First-principles data

delafossite AgO2Rh (R-3m) was studied in rSCAN, where its me* equals 0.46 m₀. Within WC, antifluorite K2Te (uniaxial [001] strain of +2%) is found to have a me* of 0.29 m₀. C (Fd-3m) (uniaxial [001] strain of -0.8%) was studied in GLLB-SC, where its me* equals 0.38 m₀. In experiments on unstrained C (diamond, Fd-3m), the electron mass is 0.386 m_e (single crystal, conductivity, time-resolved cyclotron resonance). GaAl3N4 (P-4m2) was studied in DFT (PBEsol), where its me* equals 0.37 m₀.